Calculations on the P_Sn defect in stannite-type copper zinc tin selenide (sublattice concentration 1/4) with r2SCAN yield a computed energy of the lowest unoccupied state relative to the highest occupied state of 0.000 eV.
Calculations on monoclinic PtPdTe2Se2 in P21/c, #14 with r2SCAN+rVV10 yield a computed energy of the lowest unoccupied state relative to the highest occupied state of 0.000 eV.